Calculated properties

HSE06 hybrid DFT predicts that Be1 C1 N2 (space group No. 122) has a volume of 9.5 Å³ per atom.

DFT (PBEsol) gives RbK4CuAs2 (space group R-3m) a lowest optical phonon at the zone centre (negative if imaginary) of 49.28 cm⁻¹.

r2SCAN meta-GGA gives Mg4Sn3 (space group Immm) (+1.8% shear strain between [100] and [010]) a computed band gap of 0.00 eV.

DFT (PBEsol) predicts that H4 Pt1 Sr2 (space group No. 139) has an energy of formation of -0.63 eV per atom.

r2SCAN meta-GGA predicts that TiWAs2 (space group Pmc21) has a volume of 16.7 Å³ per atom.

DFT (PBEsol) gives ordered Hf0.5Ti0.5Cr2 (space group No. 51) (-4.5% uniaxial strain along [100], other dimensions held) a computed band gap of 0.00 eV.

HSE06 hybrid DFT predicts that As1 Pu1 Te1 (space group No. 129) has a computed band gap of 0.00 eV.

r2SCAN meta-GGA predicts that Al1 Co8 Ir4 Ta1 Ti2 (space group No. 42) has an energy of formation of -0.36 eV per atom.